Computed values

r2SCAN run on YZrP2 (P4/mmm, tetragonal) finished: minimum Y–P interatomic distance = 2.73 Å, minimum Zr–P interatomic distance = 2.73 Å
r2SCAN + spin-orbit coupling run on C16H17N (P21, monoclinic) finished: magnitude of the valence-band spin splitting = 0.00 meV, conduction-electron spin splitting = 0.00 meV
r2SCAN run on Zr2Mo4Zn3C3 (C2/c) finished: number of electrons in occupied 4d states per Zr atom = 3.1, band center ε_4d − E_F of occupied Zr states = -2.66 eV, number of electrons in occupied 4d states per Mo atom = 5.3, band center ε_4d − E_F of occupied Mo states = -3.28 eV, number of electrons in occupied 3d states per Zn atom = 9.9, band center ε_3d − E_F of occupied Zn states = -7.20 eV
r2SCAN run on Ti4Ni2N (Fd-3m) finished: interband contribution to ε_2 at 0.5 eV = 71, interband contribution to ε_2 at 0.75 eV = 52, interband contribution to ε_2 at 1 eV = 28, interband contribution to ε_2 at 1.25 eV = 28, interband contribution to ε_2 at 1.5 eV = 22, interband contribution to ε_2 at 2 eV = 17
r2SCAN run on VNiB2 (Pnma, orthorhombic) finished: worst-axis ρ_0λ = 40.9 ×10⁻¹⁶ Ω m²
r2SCAN run on CaYS2 (P4/mmm, tetragonal) finished: ε′(633 nm) = -1.6, imaginary part of the dielectric function at 633 nm = 1.2
r2SCAN run on YOs3O9 (P21/m, monoclinic) finished: minimum Os–O interatomic distance = 1.84 Å, minimum Y–O interatomic distance = 2.27 Å
HSE06 run on Mg4GeSe6 (Cc, monoclinic) finished: calculated band gap = 2.04 eV
r2SCAN+rVV10 run on C12H19N3O4 (Pc) finished: ΔH_f = -0.27 eV/atom
r2SCAN+U run on Mg31NiO32 (Pm-3m) finished: V/N = 9.3 Å3/atom
r2SCAN run on K2C2 (I41/acd) finished: electric field gradient V_zz at K = -1.12 ×10²¹ V/m², asymmetry parameter η of the K EFG tensor = 0.51, absolute value of the nuclear quadrupole coupling constant of potassium = 1.64 MHz, highest pure quadrupole resonance frequency of potassium = 0.854 MHz, electric field gradient V_zz at C = -6.61 ×10²¹ V/m², asymmetry parameter η of the C EFG tensor = 0.02
r2SCAN run on Zr2Mn3Ru (P63/mmc) finished: N(E_F) = 0.92 per eV per atom